compound & space group & method & result \\
\hline
O4 P1 Yb1 & Cmcm & PBEsol with Hubbard-I f levels & calculated band gap in the Hubbard-I approximation (zero or set by a 4f level) 3.9 eV \\
ThAu2Al2 & P4/nmm & r²SCAN & magnetic moment per atom 0.00 μB/atom \\
Ba2 Mn1 O6 Si1 & Pmc21 & r2SCAN+U & largest atomic magnetic moment 2.47 μ_B; saturation magnetization 0.00 T; FM stabilisation energy against the most favourable competing order -137 meV per magnetic atom \\
Gd1 Ir1 P1 & I41md & r²SCAN & mean atomic volume 19.0 A^3/atom \\